Simulation summary

## Ge(001) covered by PdSn4
DFT (r2SCAN) results
interfacial energy σ: 0.65 J m-2

## β-Ga2O3(001) covered by TiZn2
DFT (r2SCAN) results
interfacial energy σ: -1.02 J m-2

## MoSi2 on diamond(111)
DFT (r2SCAN) results
interfacial energy σ: 3.71 J m-2

## Pd2Si on InAs(001)
DFT (r2SCAN) results
interfacial energy σ: 0.78 J m-2

## ZnS(001) covered by Ta
DFT (r2SCAN) results
interfacial energy σ: 0.12 J m-2

## AlN(10-10) covered by RhSb
DFT (r2SCAN) results
interfacial energy σ: 2.41 J m-2

## ZnSe(001) covered by PtCoO2
DFT (r2SCAN) results
interfacial energy σ: -1.45 J m-2

## YCu2 on CdTe(001)
DFT (r2SCAN) results
interfacial energy σ: -0.66 J m-2